crystal; space group; system; theory; remark; result
NbC; Fm-3m, no. 225; bismuth replacing niobium (Bi_Nb); optB86b-vdW on r²SCAN geometries; not checked against measurements; defect formation energy of dissolved Bi, chemical potentials fixed by bulk Bi and bulk Nb 7.38 eV
CoSi; P213, no. 198; V_Co–Br complex, Br adjacent to 7 Si and 6 Co, including the cost of creating the vacancy, HBr as Br source with H2 as by-product, elemental reservoir for the removed Co; r²SCAN+rVV10 on rescaled r²SCAN geometries; not checked against measurements; "solution energy without ZPE correction 8.64 eV; solution energy E_sol with r²SCAN ZPE 8.64 eV"
normal Si-Si bond close to the Si(001)/SiO2 interface in model 2; -; 1.9 Å into the Si from interface 1, total charge +1, reaction: Si-H-Si → Si-Si + H on a nearby anion; r²SCAN; "one path at one site in one model; the products have a lower arrangement; only H's modes are counted; not checked against measurements"; "change in forward barrier height due to zero-point energy, for hydrogen -0.062 eV; zero-point correction to the forward migration or reaction barrier for ²H -0.044 eV; zero-point shift of the backward barrier, protium -0.173 eV; ΔZPE‡_rev (D) -0.122 eV; ΔZPE of reaction for H 0.111 eV; reaction-energy shift from zero-point motion for ²H 0.079 eV"
non-crystalline As2Se3; -; reaction Se-Se + H2 → Se-H + H-Se of one molecule with one Se-Se bond, single Se–Se bond (2.37 Å) chosen for a low TS energy, attacked Se with 1 Se and 1 As neighbours, leaving Se with 1 Se and 1 As neighbours at an angle of 86° to the bond; transition-state theory on r²SCAN+rVV10; "not checked against measurements; a learned potential made the glass; other bonds change too; no tunnelling or back reaction"; "log10(A/s⁻¹) at 25 °C (ZPE term included in A) 11.6; decadic logarithm of the rate coefficient in s⁻¹ for a molecule in the site neighbouring the bond at 400 °C 1.7; log10 of the reaction rate per bond in s⁻¹ at 400 °C, in equilibrium with the gas at 1 bar -3.8; log10(A/s⁻¹) at 400 °C (ZPE term included in A) 11.2; decadic logarithm of the rate coefficient in s⁻¹ for a molecule in the site neighbouring the bond at 900 °C 5.5; log10 of the reaction rate per bond in s⁻¹ at 900 °C, in equilibrium with the gas at 1 bar 0.6"